When the reaction O-H* + Hf(NMe2)4 → O-Hf(NMe2)3* + HNMe2 (Hf(NMe2)4 = tetrakis(dimethylamido)hafnium) at a full inhibitor layer of (dimethylamino)trimethylsilane (bound by SiMe3(NMe2) + H* → SiC3H9* + C2H7N; 2.5 per nm²) on a-HfO2 slab with 6.7 surface OH per nm² (surface cell area 1.19 nm², p = 10 Pa) is calculated with transition-state theory on HSE06-D3(BJ)//r2SCAN+rVV10 (remark: not checked against measurements; one patch of a glass that a learned potential made; the top may be a constrained point on the way into the layer; with estimated vibrations), the Arrhenius activation energy E_a with the adsorbed state as initial state, T = 250 °C is 1.68 eV, the log10 of the surface reaction rate constant relative to the adsorbed state, k in s⁻¹, T = 250 °C is -6.3 and the log10 γ (γ = reaction probability per collision) at 250 °C is -16.3. We ran transition-state theory on r2SCAN+rVV10 on the reaction Ru(cymene)(chd) → Ru(cymene)* + chd (with one of the surface's OH pulled off it and onto the Ru in the product's settled form; Ru(cymene)(chd) = (1,3-cyclohexadiene)(p-cymene)ruthenium) on Cu2O(100) with a bridging OH density of 5.6 nm⁻², as a model of the native oxide on Cu (surface cell area 1.43 nm², p = 10 Pa) (remark: this method missed its lab check on sticking probabilities; a higher saddle may lie on the way; a lower path may exist; crowded by its periodic images; the saddle may be that of another motion; with estimated vibrations) and found that its Arrhenius activation energy E_a with the adsorbed state as initial state, T = 250 °C is 2.52 eV, its log10 of the forward prefactor in s⁻¹ at 250 °C, with the adsorbed state as the initial state is 11.2 and its log10 of the surface reaction rate constant relative to the adsorbed state, k in s⁻¹, T = 250 °C is -13.0. We ran transition-state theory on r2SCAN+rVV10 on the reaction Ru(EtCp)(dmpd) → Ru(EtCp)* + dmpd* (Ru(EtCp)(dmpd) = (2,4-dimethylpentadienyl)(ethylcyclopentadienyl)ruthenium) at a full inhibitor layer of acetic acid (bound by AcOH → C2H3O2* + ½ H2; 5.6 per nm²), less one molecule per cell, on clean (100) surface of TiN (surface cell area 1.78 nm², p = 10 Pa) (remark: not checked against measurements; from a constrained structure, not a true saddle; with estimated vibrations) and found that its Arrhenius activation energy E_a with the adsorbed state as initial state, T = 250 °C is 3.31 eV, its log10 of the forward prefactor in s⁻¹ at 250 °C, with the adsorbed state as the initial state is 13.6, its log10 of the surface reaction rate constant relative to the adsorbed state, k in s⁻¹, T = 250 °C is -18.3 and its log10 γ (γ = reaction probability per collision) at 250 °C is -25.9. We ran transition-state theory on HSE06-D3(BJ)//r2SCAN+rVV10 on the reaction O-H* + MoO2Cl2 → O-MoO2Cl* + HCl at a full inhibitor layer of CF3COOH (bound by CF3COOH + OH* → C2O2F3* + H2O; 3.6 per nm²) on amorphous Al2O3 with 7.2 OH per nm² (1.11 nm² cell, gas at 10 Pa) (remark: not checked against measurements; an unconfirmed saddle; one patch of a glass that a learned potential made; the slab has a lower form; with estimated vibrations) and found that its Arrhenius activation energy E_a with the adsorbed state as initial state, T = 400 °C is 1.53 eV, its log10 of the surface reaction rate constant relative to the adsorbed state, k in s⁻¹, T = 400 °C is 1.7 and its log10 γ (γ = reaction probability per collision) at 400 °C is -10.8. When the reaction [C6H6N]* + Hf(OiPr)4 → OiPr* + [C6H6N]Hf(OiPr)3 (Hf(OiPr)4 = tetraisopropoxohafnium) at a full inhibitor layer of aniline (bound by aniline → C6H6N* + ½ H2; 5.4 per nm²) on Cu(111) (clean surface) (surface cell area 1.48 nm², p = 10 Pa) is calculated with transition-state theory on r2SCAN+rVV10 (remark: not checked against measurements; a surface atom is drawn up, over an unknown barrier; an inhibitor lifts off the surface, over an unknown barrier; an unconfirmed saddle; with estimated vibrations), the Arrhenius activation energy E_a with the adsorbed state as initial state, T = 250 °C is 2.21 eV, the log10 of the forward prefactor in s⁻¹ at 250 °C, with the adsorbed state as the initial state is 11.9, the log10 of the surface reaction rate constant relative to the adsorbed state, k in s⁻¹, T = 250 °C is -9.3, the log10 of the backward rate constant (s⁻¹) at 250 °C is 9.2 and the log10 γ (γ = reaction probability per collision) at 250 °C is -27.2. When the reaction Mo(NMe2)4 → C8H23MoN4* + H* (by C-H scission; Mo(NMe2)4 = tetrakis(dimethylamido)molybdenum) on Ru(0001) (clean surface) (surface cell area 1.01 nm², p = 10 Pa) is calculated with transition-state theory on rev-vdW-DF2//r2SCAN+rVV10 (remark: this method missed its lab check on sticking probabilities; crowded by its periodic images), the Arrhenius activation energy E_a with the adsorbed state as initial state, T = 250 °C is 0.20 eV, the log10 of the surface reaction rate constant relative to the adsorbed state, k in s⁻¹, T = 250 °C is 11.0, the log10 of the backward rate constant (s⁻¹) at 250 °C is 4.4 and the log10 γ (γ = reaction probability per collision) at 250 °C is 0.0. When the reaction Hf(MeCp)2Me(OMe) → C14H19HfO* + H* (by C-H scission; Hf(MeCp)2Me(OMe) = methoxo(methyl)bis(methylcyclopentadienyl)hafnium) at a full inhibitor layer of 3-hexyne (bound by hexyne → C6H9* + ½ H2; 3.4 per nm²) on bare W(110) (1.48 nm² cell, gas at 10 Pa) is calculated with transition-state theory on r2SCAN+rVV10 (remark: not checked against measurements; with estimated vibrations), the Arrhenius activation energy E_a with the adsorbed state as initial state, T = 250 °C is 1.72 eV, the log10 of the forward prefactor in s⁻¹ at 250 °C, with the adsorbed state as the initial state is 10.7, the log10 of the surface reaction rate constant relative to the adsorbed state, k in s⁻¹, T = 250 °C is -5.9 and the log10 γ (γ = reaction probability per collision) at 250 °C is -18.6. When the reaction Mo(CO)6 → Mo(CO)5* + CO at a full inhibitor layer of butylamine (bound by BuNH2 → C4H11N*; 1.7 per nm²), less one molecule per cell, on amorphous Si3N4 with 4.3 NH2 and 4.3 NH per nm² (1.16 nm² cell, gas at 10 Pa) is calculated with transition-state theory on ωB97M-V//r2SCAN+rVV10 (remark: not checked against measurements; its edge-sharing tetrahedra may be unusually reactive; one patch of a glass that a learned potential made; the slab has a lower form; with estimated vibrations), the Arrhenius activation energy E_a with the adsorbed state as initial state, T = 250 °C is 1.16 eV, the log10 of the surface reaction rate constant relative to the adsorbed state, k in s⁻¹, T = 250 °C is 1.0, the log10 of the backward rate constant (s⁻¹) at 250 °C is 6.5 and the log10 γ (γ = reaction probability per collision) at 250 °C is -10.0. We ran transition-state theory on rev-vdW-DF2//r2SCAN+rVV10 on the reaction [C4H9O3P]H* + HfCp2Me2 → [C4H9O3P]Hf(C5H5)2Me* + CH4 (HfCp2Me2 = bis(cyclopentadienyl)dimethylhafnium) at a full inhibitor layer of butylphosphonic acid (bound by BuPO3H2 + OH* → PC4H10O3* + H2O; 3.4 per nm²) on a-SiO2 slab with 4.1 surface OH per nm² (surface cell area 1.45 nm², p = 10 Pa) (remark: not checked against measurements; one patch of a glass that a learned potential made; the slab has a lower form; with estimated vibrations) and found that its Arrhenius activation energy E_a with the adsorbed state as initial state, T = 250 °C is 0.52 eV, its log10 of the surface reaction rate constant relative to the adsorbed state, k in s⁻¹, T = 250 °C is 7.3, its log10 of the backward rate constant (s⁻¹) at 250 °C is -3.4 and its log10 γ (γ = reaction probability per collision) at 250 °C is -5.2. We ran transition-state theory on r2SCAN+rVV10 on the reaction [C2H3O2]* + MoO2Cl2 → Cl* + [C2H3O2]MoO2Cl* at a full inhibitor layer of acetic acid (bound by AcOH + OH* → C2H3O2* + H2O; 3.9 per nm²) on a-Ta2O5 slab with 4.7 surface OH per nm² (surface cell area 1.27 nm², p = 10 Pa) (remark: not checked against measurements; a lower path may exist; from a constrained structure, not a true saddle; one patch of a glass that a learned potential made; the reference layer relaxed to a lower form; the slab has a lower form; the top may be a constrained point on the way into the layer; with estimated vibrations) and found that its Arrhenius activation energy E_a with the adsorbed state as initial state, T = 400 °C is 0.75 eV, its log10 of the forward prefactor in s⁻¹ at 400 °C, with the adsorbed state as the initial state is 13.6, its log10 of the surface reaction rate constant relative to the adsorbed state, k in s⁻¹, T = 400 °C is 8.0 and its log10 of the forward turnover frequency in s⁻¹ at 400 °C, neglecting the reverse reaction is 3.3. We ran transition-state theory on ωB97M-V//r2SCAN+rVV10 on the reaction MoO2Cl* + H2 → MoHO2* + HCl on MoO2Cl2-reacted AlN(0001) (N-H* → N-MoO2Cl*, HCl byproduct) with an initial termination of NH2 on 3/4 and NH3 on 1/4 of the top Al sites (surface cell area 1.00 nm², p = 10 Pa) (remark: not checked against measurements; the polar slab has an unscreened field; the precursor's own reaction is doubtful; the reference surface relaxed to a lower form) and found that its Arrhenius activation energy E_a with the adsorbed state as initial state, T = 250 °C is 1.76 eV, its log10 of the surface reaction rate constant relative to the adsorbed state, k in s⁻¹, T = 250 °C is -7.7 and its log10 γ (γ = reaction probability per collision) at 250 °C is -20.1. When the reaction [C2H3O2]* + MoCl5 → Cl* + [C2H3O2]MoCl4* at a full inhibitor layer of acetic acid (bound by AcOH → C2H3O2* + ½ H2; 7.2 per nm²), less one molecule per cell, on Pt(111) (clean surface) (surface cell area 1.67 nm², p = 10 Pa) is calculated with transition-state theory on rev-vdW-DF2//r2SCAN+rVV10 (remark: not checked against measurements; each molecule is taken to wait as the bound ion; the adsorbed precursor is ionized, so this holds only at about one per cell; with estimated vibrations), the Arrhenius activation energy E_a with the adsorbed state as initial state, T = 400 °C is 0.95 eV, the log10 of the surface reaction rate constant relative to the adsorbed state, k in s⁻¹, T = 400 °C is 4.8 and the log10 of the forward turnover frequency in s⁻¹ at 400 °C, neglecting the reverse reaction is 0.4. We ran transition-state theory on optB88-vdW//r2SCAN+rVV10 on the reaction [C2H3O2]* + Ru(tmm)(CO)3 → [C2H3O2]Ru(tmm)(CO)2* + CO (Ru(tmm)(CO)3 = tricarbonyl(trimethylenemethane)ruthenium) at a full inhibitor layer of acetic acid (bound by AcOH + OH* → C2H3O2* + H2O; 4.5 per nm²) on hydroxylated monoclinic ZrO2(-111) with 4.5 bridging OH nm⁻² (surface cell area 1.33 nm², p = 10 Pa) (remark: not checked against measurements; with estimated vibrations) and found that its Arrhenius activation energy E_a with the adsorbed state as initial state, T = 250 °C is 2.07 eV, its log10 of the surface reaction rate constant relative to the adsorbed state, k in s⁻¹, T = 250 °C is -6.8, its log10 of the backward rate constant (s⁻¹) at 250 °C is 9.2, its Arrhenius activation energy for desorption of the gaseous product at 250 °C is 0.44 eV, its log10(k_des/s⁻¹) of the gaseous product at 250 °C is 10.0 and its log10 γ (γ = reaction probability per collision) at 250 °C is -16.5. We ran transition-state theory on r2SCAN+rVV10 on the reaction HfCl4 → HfCl4* (between the inhibitors) at a full inhibitor layer of trimethoxy(propyl)silane (bound by Si(nPr)(OMe)3 → SiC5H13O2* + CH2O* + ½ H2; 2.0 per nm²), less one molecule per cell, on Mo(110) (clean surface) (surface cell area 1.54 nm², p = 10 Pa) (remark: not checked against measurements; from a constrained structure, not a true saddle; the top may be a constrained point on the way into the layer; with estimated vibrations) and found that its Arrhenius activation energy E_a with the adsorbed state as initial state, T = 250 °C is 1.95 eV, its log10 of the forward prefactor in s⁻¹ at 250 °C, with the adsorbed state as the initial state is 13.5, its log10 of the surface reaction rate constant relative to the adsorbed state, k in s⁻¹, T = 250 °C is -5.3, its log10 of the backward rate constant (s⁻¹) at 250 °C is -7.9 and its log10 γ (γ = reaction probability per collision) at 250 °C is 0.0. When the reaction O-H* + MoO2(acac)2 → O-MoO2(acac)* + Hacac (MoO2(acac)2 = bis(acetylacetonato)dioxomolybdenum) on a-MoO3 with 4.1 OH/nm² (Mo native oxide model) (surface cell area 1.46 nm², p = 10 Pa) is calculated with transition-state theory on optB88-vdW//r2SCAN+rVV10 (remark: r2SCAN+rVV10 missed its lab check on sticking probabilities; from a constrained structure, not a true saddle; one patch of a glass that a learned potential made; with estimated vibrations), the Arrhenius activation energy E_a with the adsorbed state as initial state, T = 250 °C is 1.82 eV, the log10 of the surface reaction rate constant relative to the adsorbed state, k in s⁻¹, T = 250 °C is -6.5, the log10 of the backward rate constant (s⁻¹) at 250 °C is -0.1 and the log10 γ (γ = reaction probability per collision) at 250 °C is -7.8. When the reaction O-H* + MoOCl4 → O-MoOCl3* + HCl on a-TiO2 slab with 4.1 surface OH per nm² (surface cell area 1.46 nm², p = 10 Pa) is calculated with transition-state theory on r2SCAN+rVV10 (remark: this method missed its lab check on sticking probabilities; a lower path may exist; one patch of a glass that a learned potential made; with estimated vibrations), the Arrhenius activation energy E_a with the adsorbed state as initial state, T = 250 °C is 0.42 eV, the log10 of the forward prefactor in s⁻¹ at 250 °C, with the adsorbed state as the initial state is 12.6, the log10 of the surface reaction rate constant relative to the adsorbed state, k in s⁻¹, T = 250 °C is 8.5, the log10 of the backward rate constant (s⁻¹) at 250 °C is 6.8 and the log10 γ (γ = reaction probability per collision) at 250 °C is 0.0.